Computed values

[r²SCAN] NdRe2Si2B [#123], (001) slab: adsorption energy of whole H2 in r2SCAN = -0.17 eV
[r²SCAN] zirconium(IV) selenide (ZrSe2) [#227], (100) slab: adsorption energy of whole H2 in r2SCAN = -0.18 eV
[r²SCAN] TaFeGe [#62], (101) slab: adsorption energy of whole H2 in r2SCAN = -0.50 eV
[r²SCAN] CaSn(BO3)2 [#148], (10-14) slab: adsorption energy of whole H2 in r2SCAN = -0.12 eV
[r²SCAN] Ti2NbO6 [P42/mnm], (100) surface: adsorption energy of whole H2 in r2SCAN = -0.12 eV
[r²SCAN] Ba3Ti3O8 [#12], (001) slab: adsorption energy of whole H2 in r2SCAN = -0.11 eV
[r²SCAN] HfZr3N [Pmn21], (010) surface: adsorption energy of whole H2 in r2SCAN = -0.30 eV
[r²SCAN] MgCd7Te8 [#216], (110) slab: adsorption energy of whole H2 in r2SCAN = -0.09 eV